{"compound": "substrate-free Hf0.5Zr0.5O2 film 4 cation layers thick, cut parallel to the (001) plane of the tetragonal P42/nmc crystal", "system": "clean slab, Hf and Zr on alternating planes, indexed to a 3.6 × 3.6 × 5.2 Å bulk cell", "method": "r²SCAN+rVV10", "remark": "not checked against measurements", "E(parent bulk) − E(monoclinic P21/c bulk) [meV per cation]": 94.5}
{"compound": "unsupported 3-cation-layer (111) slab cleaved from ferroelectric o-HfO2 (Pca21)", "system": "bulk P ∥ c, clean slab", "method": "one-shot HSE06 on r²SCAN+rVV10 orbitals and geometries", "remark": "not checked against measurements", "E(parent bulk) − E(monoclinic P21/c bulk) [meV per cation]": 71.9}
{"compound": "unsupported 3-cation-layer (011) slab cleaved from ferroelectric o-ZrO2 (Pca21)", "system": "polar along c, both faces bare and identified by their as-cleaved polarity", "method": "PBEsol on r²SCAN+rVV10 geometries", "remark": "not checked against measurements", "E(parent bulk) − E(monoclinic P21/c bulk) [meV per cation]": 52.3}